First-principles data

## InAlN2 (space group #156), under uniaxial strain of +1.5% in the [0001] direction, other dimensions fixed
PBEsol+D3(BJ) results
calculated smallest direct gap: 0.786 eV
measured: Al0.5In0.5N (alloy, wurtzite, P63mc): optical gap = 2.56 eV (film, sputtered on sapphire, degenerate n-type 10^20-10^21 cm-3, Burstein-Moss shifted)

## Fe2PdNi (space group #123), (001) in-plane biaxial strain of +3%
PBEsol results
net magnetic moment: 1.65 μB/atom